Simulation summary

Si-centred dangling bond with mixed Si₂O back-bonding near SiO₂ on Si-strained Si₀.₇₅Ge₀.₂₅(001), 0.7 Å into the Si0.75Ge0.25 from interface 2, total charge 0, reaction: Si-H + HF → Si-F + H2 by RPBE + transition-state theory with a kT/h prefactor (remark: one path at one site in one model; an end point may not be fully relaxed; not checked against measurements) → log10 of the forward rate constant (s⁻¹) from the ZPE-corrected barrier at 125 °C -0.8, log10 of the forward rate constant (s⁻¹) from the ZPE-corrected barrier at 400 °C 5.0
Si dangling bond (back-bonded to two Ge and one O) near the HfO₂/SiO₂/Si₀.₇₅Ge₀.₂₅(001) interface with Si₀.₇₅Ge₀.₂₅ strained to Si, 0.4 Å into the Si0.75Ge0.25 from interface 4, the lower (001) face of Si0.75Ge0.25 against SiO2, total charge 0, reaction: Si-H + HF → Si-F + H2 by HSE06 + transition-state theory with a kT/h prefactor (remark: one path at one site in one model; the molecule starts bonded to another atom; an end point may not be fully relaxed; not checked against measurements) → log10 of the forward rate constant (s⁻¹) from the ZPE-corrected barrier at 125 °C -9.5, log10 of the forward rate constant (s⁻¹) from the ZPE-corrected barrier at 400 °C -0.1
a regular O atom near the interface of amorphous Al2O3 on amorphous InGa3Zn2O8, 5.2 Å into the amorphous Al2O3 from interface 1, total charge +1, reaction: O-H → H on another O, sought towards the channel's middle by HISS + transition-state theory with a kT/h prefactor (remark: one path at one site in one model; the reactants have a lower arrangement; not checked against measurements) → log10 of the forward rate constant (s⁻¹) from the ZPE-corrected barrier at 125 °C 6.8, log10 of the forward rate constant (s⁻¹) from the ZPE-corrected barrier at 400 °C 9.6
an O vacancy near the interface of amorphous HfO2 on amorphous InGaZn4O7, 6.6 Å into the amorphous InGaZn4O7 from interface 2, total charge 0, reaction: the O vacancy + H2 → 2 H on its cations by r2SCAN+rVV10 + transition-state theory with a kT/h prefactor (remark: one path at one site in one model; not checked against measurements) → log10 of the forward rate constant (s⁻¹) from the ZPE-corrected barrier at 125 °C 4.3, log10 of the forward rate constant (s⁻¹) from the ZPE-corrected barrier at 400 °C 8.1, log10(k_rev/s⁻¹) with zero-point energy correction at 125 °C -1.9, log10(k_rev/s⁻¹) with zero-point energy correction at 400 °C 4.4
an N dangling bond (backed by three Ga) near the interface of SiO2 on the polar faces of Al0.25Ga0.75N, 0.9 Å into the Al0.25Ga0.75N from interface 2, the N face, (000-1), of Al0.25Ga0.75N against SiO2, total charge 0, reaction: N• + H2 → N-H + H by HSE06 + transition-state theory with a kT/h prefactor (remark: one path at one site in one model; a route with other bond changes is lower; a higher saddle may be missing; not checked against measurements) → log10 of the forward rate constant (s⁻¹) from the ZPE-corrected barrier at 125 °C -1.6, log10 of the forward rate constant (s⁻¹) from the ZPE-corrected barrier at 400 °C 4.5, log10(k_rev/s⁻¹) with zero-point energy correction at 125 °C -6.7, log10(k_rev/s⁻¹) with zero-point energy correction at 400 °C 1.5
Si dangling bond with mixed back-bonding (two O, one Si) near SiO₂-covered Si(110), 1.4 Å into the amorphous SiO2 from interface 1, total charge -1, reaction: Si-H + H in a bond of the channel → bare Si + H2 by r2SCAN + transition-state theory with a kT/h prefactor (remark: one path at one site in one model; the bonds that change differ from those named; the same calculation in HSE06 missed its lab check) → log10 of the forward rate constant (s⁻¹) from the ZPE-corrected barrier at 125 °C -7.0, log10 of the forward rate constant (s⁻¹) from the ZPE-corrected barrier at 400 °C 1.4
nitrogen vacancy near the Si₃N₄/Si(001) interface, 0.1 Å into the Si from interface 1, total charge +1, reaction: among the atoms of the N vacancy + H2, a step that breaks H-H and forms Si-H and Si-H by HSE06 + transition-state theory with a kT/h prefactor (remark: one path at one site in one model; a more direct path may be much lower; not checked against measurements) → log10 of the forward rate constant (s⁻¹) from the ZPE-corrected barrier at 125 °C 9.2, log10 of the forward rate constant (s⁻¹) from the ZPE-corrected barrier at 400 °C 10.9, log10(k_rev/s⁻¹) with zero-point energy correction at 125 °C -15.2, log10(k_rev/s⁻¹) with zero-point energy correction at 400 °C -3.5
missing oxygen atom near the interface of o-Hf₀.₅Zr₀.₅O₂(100) on a-SiO₂, 1.8 Å into the orthorhombic Hf0.5Zr0.5O2 from interface 1, total charge 0, reaction: the O vacancy + H2 → 2 H on its cations by HSE06 + transition-state theory with a kT/h prefactor (remark: one path at one site in one model; an end point may not be fully relaxed; more than one step, with one saddle converged; not checked against measurements) → log10 of the forward rate constant (s⁻¹) from the ZPE-corrected barrier at 125 °C 6.7, log10 of the forward rate constant (s⁻¹) from the ZPE-corrected barrier at 400 °C 9.5